Computed values

Calculations on gaseous GaH(OH) (name: hydrido(hydroxo)gallium) with binary-encounter-Bethe (BEB) theory on G0W0 levels//ωB97X-D3(BJ) (remark: not checked against measurements) yield an electron-impact ionization rate coefficient (Maxwellian electrons, kT = 2 eV) of 2.5e-16 m³/s, an electron-impact ionization rate coefficient (Maxwellian electrons, kT = 3 eV) of 1.6e-15 m³/s, an electron-impact ionization rate coefficient (Maxwellian electrons, kT = 5 eV) of 9e-15 m³/s and an electron-impact ionization rate coefficient (Maxwellian electrons, kT = 10 eV) of 4.2e-14 m³/s.
With finite-field PBEsol, we obtain for those unreacted O-H bonds that were held in place (5 per cell) around the step O-MoCl4* + H2O → O-MoCl3(OH)* + HCl (earlier: MoCl5 binds at O-H and loses Cl as HCl) on α-cristobalite SiO2(101) with a single-silanol density of 4.9 nm⁻² (cell covering 1.6 square nanometres) (remark: not checked against measurements; the product may have lower forms; each bond is taken as a local mode) a summed infrared intensity of their stretches (after the step, field normal to the surface) of 147 km/mol.
Calculations on Ba,Nb-codoped polar orthorhombic HfO2 (Pca2₁) with 3.12% Ba and 6.25% Nb on the cation sites (zero stress, one Hf29Nb2BaO64 SQS supercell, coherent switching, oxygen moving across the cation planes, Pbcm pathway) with r²SCAN (remark: the same calculation in r2SCAN+rVV10 missed its lab check; real films switch at far lower fields) yield an intrinsic coercive field from the path's steepest slope (forward) of 17.5 MV/cm and an intrinsic coercive field from the path's steepest slope (backward) of 19.1 MV/cm.
Calculations on rutile GeO2 (P42/mnm) with Mo on 4.17% of the Ge sites (1.5×10²¹ cm⁻³) (periodic array of neutral dopants, at the undoped r2SCAN lattice, no spin-orbit coupling) with HSE06 on r2SCAN geometries (remark: not checked against measurements; other states lie between the host-like edges) yield a calculated change in the band gap on doping (between the host-like band edges) of 0.209 eV and a calculated gap between the doped cell's filled and empty bands (at the sampled k-points) of 1.939 eV.
Calculations on an O atom (neighbours Ga at 1.86 Å (which has 5 O), In at 2.01 Å (5 O), In at 2.21 Å (5 O)) in amorphous In-Ga oxide (In:Ga = 1:2) (defect-free, quenched sample 2, 1 eV broadening, energy scale calibrated to ZnO's measured peak) with r2SCAN with a full core hole (remark: not checked against measurements; a learned potential made the glass) yield a peak cross-section of the O K-edge absorption (1st of 4 peaks) of 0.68 Mb, a peak cross-section of the O K-edge absorption (2nd of 4 peaks) of 1.06 Mb, a peak cross-section of the O K-edge absorption (3rd of 4 peaks) of 0.71 Mb and a peak cross-section of the O K-edge absorption (4th of 4 peaks) of 0.60 Mb.
Calculations on vacancy-mediated migration of Mo in AuAl2 (purple plague) (Fm-3m) (substitutional on the Al site, paired with V_Al) with RPBE on r2SCAN geometries yield a magnetic moment of Mo (at the transition state) of 2.20 μB.
With HSE, we obtain for P on Si's site next to P on Si's site in ZrSiO4 (I41/amd) (in its lowest form at each charge) (remark: the pair may not be bound; not checked against measurements) a lowest principal value of the elastic dipole (positive if it expands the crystal) (charge -2, Fermi level at the valence band top) of 11.3 eV, a middle principal value of the elastic dipole (positive if it expands the crystal) (charge -2, Fermi level at the valence band top) of 12.8 eV and a highest principal value of the elastic dipole (positive if it expands the crystal) (charge -2, Fermi level at the valence band top) of 28.1 eV.
With rev-vdW-DF2//r2SCAN+rVV10, we obtain for the reaction C2H5* → C2H5(g) (desorption of a radical) at a surface In atom at the trench's edge on otherwise clean (001) surface of InAs in the β2(2×4) structure (nothing adsorbed on one neighboring As, simulation cell of 2.96 nm²) (remark: not checked against measurements) a desorption energy of 1.12 eV.
Calculations on the reaction CoCp2(g) + 2 Si2Cl6(g) + H2(g) → CoSi(s) + 3 SiCl4(g) + 2 CpH(g) with RPBE//rev-vdW-DF2 (remark: this method missed its lab check, putting depositions too far uphill) yield an electronic reaction energy of -1.89 eV, a reaction free energy with each gas at 1 bar (200 °C) of -2.38 eV, a reaction free energy with each gas at 1 bar (300 °C) of -2.50 eV and a reaction free energy with each gas at 1 bar (400 °C) of -2.60 eV.
With r²SCAN, we obtain for a complex of Ti on the Si site and an interstitial H atom in beta-silicon nitride (spin state with total moment 0 μB for defect charge +1 and 1 μB for defect charge 0, metastable form of the defect at charge 0) (remark: such energies were too low in their lab check) a vertical emission energy if radiative (electron capture at charge +1) of 1.83 eV, a vertical photoionization energy (electron release from charge 0) of 3.31 eV, a vertical emission energy if radiative (hole capture at charge 0) of 1.68 eV and a vertical photoionization energy (hole release from charge +1) of 3.16 eV.
Calculations on Ni(CO)3(ads) on NiSi2(111) with Si termination and a precoverage of 15.6 Si/nm² (1.15 nm² of surface per periodic cell) with optB88-vdW//rev-vdW-DF2 (remark: the same calculation in rev-vdW-DF2 missed its lab check on clean surfaces) yield a formation energy (against Ni(s), CH4(g), H2O(g) and H2(g)) of 4.92 eV.
With r²SCAN, we obtain for an O atom (bonded to 1 In and 4 Zn; 3.29 Å from the defect) at an O vacancy (charge +2; the missing O was bonded to 4 Zn; nearest metals Zn at 1.8 Å, Zn at 1.9 Å, Zn at 2.0 Å, Zn at 2.1 Å and Zn at 3.0 Å) in a-In-Zn-O (cation ratio In:Zn = 1:3) (remark: such values missed their lab check; a learned potential made the glass) a quadrupole coupling C_Q of ¹⁷O of 1.77 MHz and a field-gradient asymmetry η of 0.32.
With HISS, we obtain for Al on the Ti site in rutile titanium dioxide (P42/mnm) (net magnetization 2 μB (q = +1), 1 μB (q = 0)) (remark: depends on the cell's size; from an extrapolated curve; such values missed their lab check) a relaxation energy (charge +1, from the geometry of charge 0) of 1.53 eV and a Huang Rhys factor (charge +1, from the geometry of charge 0) of 39.
With DD-PBE0 + transition-state theory with r2SCAN prefactors, we obtain for interstitial hydrogen in amorphous indium gallium zinc oxide (In:Ga:Zn = 1:4:1) (independent structural model 8 with 174 atoms) (remark: a learned potential made the glass; the activation energy is too high, to judge by measurements) a log10 of the diffusivity's Arrhenius prefactor in cm²/s (charge +1, 100 to 400 °C) of -0.3.
Calculations on H_i near the HfO2/GaN(0001) interface (in GaN, 0.1 Å from interface 2 on its N face (000-1) facing HfO2, relaxed with 1 N bond(s) at charge +1 and 3 Hf bond(s) at charge -1) with HSE (remark: one site in one model; one charge is only metastable; the H stays a proton, with its electrons on the stack's own atoms; this method missed its lab check) yield a transition level above valence band of GaN (+1/0) of 3.83 eV, a transition level below conduction band of GaN (+1/0) of -0.62 eV, a transition level above valence band of amorphous HfO2 (+1/0) of 4.52 eV and a transition level below conduction band of amorphous HfO2 (+1/0) of 1.04 eV.
With LAK on r2SCAN geometries, we obtain for a Ga atom (bonded to 4 O; 3.38 Å from the defect) at interstitial H (charge -1; as H on metal; nearest metals Ga at 1.6 Å, Zn at 2.1 Å, Ga at 2.9 Å, Zn at 3.0 Å and Zn at 3.3 Å) in a-Ga-Zn-O (cation ratio Ga:Zn = 1:1) (remark: such values missed their lab check; a learned potential made the glass; usually not the lowest form at this charge) a quadrupole coupling C_Q of ⁷¹Ga of 21.5 MHz.